DFT results

fluorinated (-111) face of monoclinic-phase HfO2 carrying 18.3 fluorine atoms per square nanometer, surface F atom (bonded to 2 Hf, and to Hf of the adsorbate; 0.7 Å below the adsorbate-free surface's top heavy atom) beside intact adsorbed HfCl4, surface concentration Γ = 0.76 nm⁻² by r²SCAN+rVV10 (remark: the surface is metastable, as it has a lower form; partly dissociated, with a bond stretched by over 18%; a bond of the surface opens) -> shortest F–Hf bond length 2.16 Å, longest F-Hf bond distance 2.32 Å, F(surface)-Hf(adsorbate) bond distance 2.34 Å